{"compound": "TiSi2", "space_group": "Fddd", "system": "Si on Ti's site, with a the shortest axis and c the longest", "method": "r2SCAN + dilute-defect thermodynamics", "remark": "not checked against measurements", "effective defect formation energy in the stoichiometric compound at low temperature [eV]": 3.13}
{"compound": "AlSc", "space_group": "Pm-3m", "system": "Al-site vacancy (V_Al)", "method": "RPBE + dilute-defect thermodynamics", "remark": "not checked against measurements", "effective defect formation energy in the stoichiometric compound at low temperature [eV]": 0.74}